We ran LDA on AlMo (Cmcm, No. 63) and found that its DOS near E_F (about ±0.2 eV) is 0.739 states/eV per atom and its average v_F is 3.442 10⁵ m/s.
We ran PBEsol on Gd3OSc (Pm-3m, No. 221) ((001) plane strained biaxially by -2.4%) (remark: not the ground state) and found that its crystallographic density D_x is 8.071 g cm⁻³, its mean nearest-neighbour distance is 2.573 Å, its min. Gd–1NN distance is 2.356 Å, its first-shell Gd bond distance (max.) is 2.469 Å and its strain component in the direction normal to (001) is 2.312 %.